Computed values

According to r²SCAN+SOC, a neutral missing lanthanum atom in tetragonal CaLaRh2 (P4/mmm) (32-atom cell, from the pure elements) (remark: doubtful: it includes the strain energy of another functional's geometry) has a formation energy of 3.91 eV.
At the BEEF-vdW level, the (100) surface of Ir3Zn7 (C2/m) (20.0 Å film) shows a density of states within about 0.2 eV of the Fermi level of 0.332 states/eV per atom.
At the HSE06 level, the tetragonal Zr4Ag3 (100) surface (I4/mmm) (8.4 Å film) shows a theoretical band gap of 0.00 eV.
According to MACE-MPA-0 (machine-learned potential), Hf4FeGa (P4/mcc) has a shear modulus (Hill average) of 40.62 GPa, a Young's modulus (Hill average) of 107.6 GPa, an elastic constant C11 of 153.1 GPa, an elastic constant C12 of 97.16 GPa, an elastic constant C13 of 65.75 GPa and an elastic constant C33 of 156.5 GPa.
According to r²SCAN, a substitutional gold impurity at the silver site in triclinic Mg13Ag2 (P-1) (1 in 6) has a lattice constant a of 5.863 Å, a lattice constant b of 7.531 Å, a lattice constant c of 8.028 Å, a mean distance from the doped site to its 9 nearest neighbours of 2.882 Å and a change in volume per atom of -0.203 %.
According to PBEsol, a substitutional yttrium impurity at the strontium site in tetragonal SrCaAg2 (P4/mmm) (1 in 8) has a density of states within about 0.4 eV of the Fermi level of 0.665 states/eV per atom.
At the HSE06 level, Cr substituting for Al in AlN (F-43m) (1 in 27) shows a theoretical widest gap near the Fermi level of 1.626 eV, a theoretical gap between filled and empty levels of 1.289 eV, a net spin moment of the cell of 3 μB and a largest spin moment on one atom of 2.745 μB. In experiments on undoped AlN (zincblende, F-43m), the band gap is 5.4 eV (298 K).
According to HSE06, a (10-10) thin film of Zr6AlAs2 (about 13 Å thick (on the ordered crystal's own axes), with Ti for the outermost Zr) has a density of states within about 0.2 eV of the Fermi level of 0.374 states/eV per atom, a spin polarisation near the Fermi level of 0.28 % and a largest spin moment on one atom of 1.333 μB.
At the r²SCAN+SOC level, the orthorhombic NbWB (001) surface (Cmcm) (4.7 Å film) shows a surface energy of 3.80 J/m².
At the r²SCAN level, a substitutional antimony impurity at the arsenic site in orthorhombic GaAlNAs (P2221) (1 in 8) shows a lattice constant a of 5.051 Å, a lattice constant b of 5.087 Å, a lattice constant c of 5.086 Å, a mean distance from the doped site to its 4 nearest neighbours of 2.511 Å and a change in volume per atom of 1.760 %.
According to MS0, a neutral missing fluorine atom in tetragonal Rb2TeO2F4 (I4/m) (36-atom cell) has a net spin moment of the cell of 1 μB and a largest spin moment on one atom of 0.293 μB.
According to PBEsol, tetragonal Dy2Pd2Cd (P4/mbm) has a volume of 21.5 Å³ per atom.